Calculated properties

With r2SCAN+rVV10, we obtain for a ferroelectric Pca2_1 Hf0.5Zr0.5O2(001) film sandwiched between Ta-terminated TaN(111) electrodes under short-circuit conditions (8 cation planes thick, ordered alloy, rock-salt TaN strained to fit the film, abrupt single-domain model, polarization counted from cubic fluorite, with 1/2 F added for each outermost cation at its top interface, polarized toward the top interface, at the interface that the polarization points away from) (remark: not checked against measurements; an electrode reconstructed) an areal density of contacts from the film's O to the electrode's Ta of 22.7 per nm², a shortest length of contacts from the film's O to the electrode's Ta of 2.12 Å, a mean length of contacts from the film's O to the electrode's Ta of 2.18 Å, an areal density of contacts from the film's Zr to the electrode's Ta of 13.9 per nm², a shortest length of contacts from the film's Zr to the electrode's Ta of 2.92 Å and a mean length of contacts from the film's Zr to the electrode's Ta of 3.45 Å.